Computed values

[RPBE at r2SCAN's lattice] α-Al2O3 in R-3c, vacancy–carbon complex (V_{Al}–C_{Al}), charge state -2, C3 symmetry: interatomic distance d_C–O from the defect C, averaged over 3 adjacent O atoms = 1.296 Å